crystal & case & functional & remark & result \\
\hline
α-cristobalite SiO2(101) with 4.9 single silanols per nm² & reaction La-O-H* + ZrCl4 → La-O-ZrCl3* + HCl (next cycle's ligand exchange; following O-H* + LaCp3 → O-La(C5H5)2* + CpH and then O-La(C5H5)2* + H2O → O-La(C5H5)(OH)* + CpH and then O-La(C5H5)(OH)* + H2O → O-La(OH)2* + CpH; the grafted La is bonded to two O and two OH of the surface), 1.63 nm² cell & r²SCAN+rVV10 & this method missed its lab check on barriers; a lower path may exist; the starting surface has a lower form & barrier height ΔE‡ referenced to the adsorbed reactant state 1.19 eV; E(TS) − E(separated reactants) -1.07 eV; E$_{b}$,rev from an intermediate state 0.33 eV; overall activation energy (maximum energy increase from any state to any later state, including desorption) 1.48 eV \\
β-Si$_{3}$N$_{4}$(0001) with NH$_{2}$ and NH coverages of 6.0 and 6.0 nm⁻² & etch step (*N)ZrF3 + HF(g) → *NH + ZrF4(g) (HF breaking the last Zr-N back bond; once the site has reacted with 2 HF; Zr in place of the reacting Si atom; the site also has a dative bond to *NH2), 1.50 nm² supercell & r²SCAN+rVV10 & this method missed its lab check on barriers & ΔE‡ relative to the adsorbed reactants 1.04 eV \\
Ge(111) capped by a monolayer of F, one on each topmost Ge & etch step (*Ge)3GeF + HCl(g) → (*Ge)2GeClF + *GeH (HCl breaking the Ge-Ge back bond), surface unit cell of 1.25 nm² & ωB97M-V//r²SCAN+rVV10 & r2SCAN+rVV10 missed its lab check on barriers & intrinsic barrier from the adsorbed state 1.83 eV; energy of the TS referenced to the separated reactants 1.67 eV; reverse barrier 1.44 eV; effective barrier, defined as the largest rise from any state to a later state 1.83 eV \\
Si0.5Ge0.5(100)-(2×1), with one H on each dimer atom & etch step (*Ge)(*Si)Si(OH)2 + H2O(g) + H2O(g) → (*Si)Si(OH)3 + *GeH + H2O(g) (H2O breaking the Si-Ge back bond, with a second H2O as the proton's relay; once the site has reacted with 1 H2O), at the Si that starts bonded to O at 1.64, O at 1.65, Si at 2.36 and Ge at 2.40 Å, whose 2.40 Å bond breaks, 1.22 nm² cell & RPBE//r²SCAN+rVV10 & r2SCAN+rVV10 missed its lab check on barriers; one random arrangement of the alloy & ΔE‡ relative to the adsorbed reactants 1.64 eV; ΔE‡ measured from the separated reactants 1.17 eV; E$_{a}$,rev (from adsorbed products) 1.20 eV \\